DFT results

At the DFT-r2SCAN level, Y2CrN (space group R-3m) shows a magnetic moment per atom of 0.75 μ_B/atom. At the DFT-HSE06 level, Cs2F4V (space group I4/mmm) shows a magnetic moment per atom of 0.00 μ_B/atom.